Calculations on Cd2ZnS2Se (space group P3m1) (+2.4% uniaxial strain along [11-20]) with Stillinger-Weber (force field) yield a volume per atom of 24.4 A^3/atom.
With PET-MAD-S 1.6 (machine-learned potential), we obtain for Zn₂Ba (space group No. 74) (-1% (001) biaxial strain) a volume per atom of 27.6 A^3/atom.
With r²SCAN, we obtain for TiMg₄SiO₈ (space group No. 156) a volume per atom of 10.8 A^3/atom.
Calculations on Sn3Ge4SeTe6 (space group Cm) (-1% biaxial strain in the (001) plane) with r²SCAN yield a volume per atom of 29.2 A^3/atom.
With r²SCAN, we obtain for Th2N2BrCl (space group P21/m) (-1.5% biaxial strain in the (001) plane) a volume per atom of 20.1 A^3/atom.
Calculations on ordered Zr₀.₅Ti₀.₅O₂ (space group No. 119) with MACE-MPA-0+D3(BJ) (machine-learned potential) yield a volume per atom of 13.2 A^3/atom.
Calculations on NiCoB (space group No. 46) (-1.5% (001) biaxial strain) with MACE-MPA-0 (machine-learned potential) yield a volume per atom of 8.6 A^3/atom.
Calculations on ReCsN₂F₂ (space group No. 15) (under uniaxial strain of -1% in the [100] direction) with GGA-PBEsol yield a volume per atom of 18.6 A^3/atom.